Compound, System, Method, Remark, Result
a free-standing (100) film of 6 cation layers cut from monoclinic (P21/c) Hf0.5Zr0.5O2, "Hf and Zr in alternate planes, with 1 NH3 taken up on each face per 27 Å² cell", HSE06 on r²SCAN+rVV10 geometries, this method missed its lab check; sensitive to the arrangement of H; the k-mesh can miss a band edge, ionization energy from the bulk VBM averaged over both surfaces 6.54 eV
amorphous In-Ga-Zn-O (In:Ga:Zn = 1:3:2), "O atom (bonded to 1 Ga and 2 Zn at 1.84 to 1.94 Å), defect-free, melt-quenched sample 2", r2SCAN meta-GGA, such values missed their lab check; a learned potential made the glass, C_Q (e²qQ/h) of ¹⁷O 3.83 MHz; quadrupole asymmetry parameter η 0.68
"F2 adsorbed on OH-terminated 4H-SiC(0001), with one OH on each top Si atom", "molecular adsorption, coverage 1.02 nm⁻²", RPBE-D3//r²SCAN+rVV10, "not checked against measurements; an idealized termination; at best metastable, as a reacted form is lower in r2SCAN+rVV10", "adsorption energy, defined as E(adsorbate/surface) − E(surface) − E(free adsorbate) -0.12 eV"
gaseous Rh(NMe2)⁺, "quartet, cation of: (dimethylamido)rhodium", r²SCAN-D4//ωB97X-D3(BJ), "the doublet is spin-contaminated, so the true gap may differ much; a ground state's spin is unsure", Eel(doublet) − Eel(quartet) 0.15 eV